| Crystal | Space group | Theory | Shear modulus μ [GPa] | Young's modulus [GPa] | Transverse contraction ratio | ρ [g/cm^3] | Bulk modulus under hydrostatic loading [GPa] | Universal anisotropy index A^U |
|---|---|---|---|---|---|---|---|---|
| monoclinic CrGaS₃ | C2/c | r²SCAN | 46.8 | 118 | 0.27 | 3.85 | 84.2 | 0.18 |